{"formula": "NiPt₂Fe", "sg": "Pmmm, #47", "case": "(110) slab, d_slab = 8.6 Å", "xc": "LDA", "average DOS within approximately ±0.2 eV of the Fermi level [states/eV per atom]": 1.222, "degree of spin polarisation around E_F [%]": -30.97, "highest spin moment of any atom [Bohr magnetons]": 3.010}
{"formula": "4H-Ag", "case": "(0001) slab, d_slab = 4.7 Å", "xc": "PBEsol", "remark": "doubtful", "average DOS within approximately ±0.2 eV of the Fermi level [states/eV per atom]": 0.299}
{"formula": "Ti₃S₄", "sg": "P6₃/m, #176", "case": "(0001) slab, d_slab = 6.7 Å", "xc": "PBE", "average DOS within approximately ±0.2 eV of the Fermi level [states/eV per atom]": 0.797}
{"formula": "CdAgLi₂", "sg": "F-43m, #216", "case": "(110) slab, d_slab = 4.6 Å", "xc": "PBE", "remark": "doubtful", "average DOS within approximately ±0.2 eV of the Fermi level [states/eV per atom]": 0.366}
{"formula": "NbMn", "sg": "R-3m", "case": "(10-10) surface, 4.3 Å film", "xc": "PBE", "remark": "doubtful", "average DOS within approximately ±0.2 eV of the Fermi level [states/eV per atom]": 1.572}
{"formula": "MoW₂NbSi₈", "sg": "Cmmm, #65", "case": "(010) slab, d_slab = 7.9 Å", "xc": "r²SCAN", "average DOS within approximately ±0.2 eV of the Fermi level [states/eV per atom]": 0.440}
{"formula": "SnGe", "sg": "F-43m", "xc": "rev-vdW-DF2", "remark": "doubtful", "average DOS within approximately ±0.2 eV of the Fermi level [states/eV per atom]": 0.067}
{"formula": "NbAsP", "sg": "C2/m, #12", "case": "(100) slab, d_slab = 7.9 Å", "xc": "r²SCAN", "average DOS within approximately ±0.2 eV of the Fermi level [states/eV per atom]": 0.270}
{"formula": "SrHfTe6", "sg": "Amm2", "case": "sheet, 1 layer", "xc": "PBE+D3(BJ)", "average DOS within approximately ±0.2 eV of the Fermi level [states/eV per atom]": 0.374}
{"formula": "NbRuSr₂O₆", "sg": "I4/m, #87", "case": "(100) slab, d_slab = 8.4 Å", "xc": "PBEsol", "average DOS within approximately ±0.2 eV of the Fermi level [states/eV per atom]": 0.361, "degree of spin polarisation around E_F [%]": -73.39, "highest spin moment of any atom [Bohr magnetons]": 0.552}
{"formula": "CoFeCaAs₂", "sg": "I-4m2, #119", "case": "(100) slab, d_slab = 3.9 Å", "xc": "PW91", "remark": "doubtful", "average DOS within approximately ±0.2 eV of the Fermi level [states/eV per atom]": 1.215}
{"formula": "D022 Al₃V", "case": "(100) slab, d_slab = 7.5 Å", "xc": "LDA", "average DOS within approximately ±0.2 eV of the Fermi level [states/eV per atom]": 0.778, "degree of spin polarisation around E_F [%]": 0.90, "highest spin moment of any atom [Bohr magnetons]": 0.408}